We ran HISS on substitutional Ti on an In site near the amorphous Al2O3/amorphous In3GaZn2O8 interface (z = 2.3 Å into amorphous In3GaZn2O8, with z = 0 at interface 1) (remark: one site in one model; shallow levels aren't counted) and found that its q for E_VBM ≤ E_F ≤ E_CBM in a-In3GaZn2O8 is 1 e.
When H_i near the a-HfO2/a-In3GaZn2O8 interface (3.6 Å inside a-In3GaZn2O8 from interface 2, coordinated by 1 O (q = +1) or 1 In (q = -1)) is calculated with TASK (remark: one site in one model; shallow levels aren't counted), the q for E_VBM ≤ E_F ≤ E_CBM in a-In3GaZn2O8 is 1 e.